Computed values

## tetragonal YAuZn<sub>2</sub>Ga (space group No. 119)
SevenNet-l3i5 (machine-learned potential) results
cell volume per atom: 19.1 Å3/atom

## monoclinic In<sub>2</sub>AlGa<sub>3</sub>P<sub>4</sub>Sb<sub>2</sub> (space group No. 8)
HSE06 results
calculated bandgap: 0.00 eV

## hexagonal Mo<sub>6</sub>RuAlC<sub>4</sub> (space group No. 187)
r2SCAN results
crystallographic density D<sub>x</sub>: 8.533 g/cm³
average distance from each atom to its closest neighbor: 2.218 Å
a-axis length: 3.018 Å
c lattice constant: 18.54 Å
average distance from the Mo site to its first coordination shell: 2.136 Å

## cubic LiTiPdAl (space group No. 216), fixed LiZrPdAl cell
sX-LDA results
calculated smallest direct gap: 0.969 eV

## tetragonal ordered Ge<sub>0.25</sub>Si<sub>0.75</sub> (space group No. 115), +2.4% strain along [100], no Poisson relaxation
r²SCANh results
calculated bandgap: 1.00 eV

## tetragonal Rb<sub>2</sub>MnF<sub>5</sub>Br (space group No. 107)
r2SCAN results
reciprocal of the direction-averaged inverse hole effective mass: 1.760 m_e
highest spin moment of any atom: 2.623 μ_B

## monoclinic manganese tantalate (space group No. 12), fixed MnV<sub>2</sub>O<sub>6</sub> cell
PBEsol+DMFT results
largest persistent d-electron local moment in the paramagnet: 4.788 μ_B
largest equal-time local magnetic moment of any d shell: 4.811 μ_B

## MgCdZn2S4 (space group R3m), -1.2% uniaxial strain along [11-20]
LDA results
cell volume per atom: 20.6 Å3/atom

## half-Heusler TaIrGe, -1% (110) biaxial strain
r2SCAN results
lowest zone-center optical phonon frequency (negative if imaginary): 180.0 cm⁻¹
mean electronic dielectric constant ε<sub>∞</sub>: 16.41
orientationally averaged refractive index in the long-wavelength limit: 4.051

## tetragonal TaAgCu<sub>2</sub> (space group No. 123)
LDA results
electronic density of states near the Fermi level (within about 0.2 eV): 0.623 states/eV per atom
avg. Fermi velocity v<sub>F</sub>: 5.034 10⁵ m/s

## rhombohedral ordered GeS<sub>0.25</sub>Se<sub>0.25</sub>Te<sub>0.5</sub> (space group No. 166)
PET-MAD-S 1.6 (machine-learned potential) results
lowest zone-center optical phonon frequency (negative if imaginary): -125.8 cm⁻¹

## triclinic CuAg<sub>3</sub>Si<sub>2</sub>Se<sub>6</sub> (space group No. 1), pressure: 1.5 GPa
LAK results
calculated bandgap: 1.29 eV